DFT results

Q: What does mBEEF give for Ac2HfN2Se2 (I4/mmm)?
A: The theoretical Eg (direct) is 1.488 eV.

Task: estimate the PET-OMat-S (machine-learned potential) result for Ru₃NiAl₆ (#38).
Answer: GH 84.65 GPa, Young's modulus (Voigt–Reuss–Hill average) 216.7 GPa, νH 0.280, longitudinal acoustic velocity (polycrystalline average) 6.581 km s⁻¹, aggregate shear-wave velocity VS 3.640 km s⁻¹ and elastic Debye temperature θD 505.7 K